With HSE06 hybrid DFT, we obtain for CdHg3SSeTe2 [Cm] a CBM effective mass of 0.03 m0.
Calculations on Ba4S5Se3Si2 [P1] with TASK yield a CBM effective mass of 0.77 m0.
Calculations on BiCd3I3 [Pm] with HSE12s yield a CBM effective mass of 0.11 m0.
With r2SCAN meta-GGA, we obtain for AlAsCd2N4 [Pmn21] a CBM effective mass of 0.19 m0.
With DFT-LDA, we obtain for AuBaSbSr [F-43m] a CBM effective mass of 0.12 m0.
Calculations on AsCs2P3Rb2Zn4 [Cm] with HLE16 yield a CBM effective mass of 0.16 m0.
With DFT (PBEsol), we obtain for CrLu2O6 [I-42m] a CBM effective mass of 1.40 m0.
With DFT (PBEsol), we obtain for GaI4NaRb2 [P2/m] a CBM effective mass of 0.49 m0.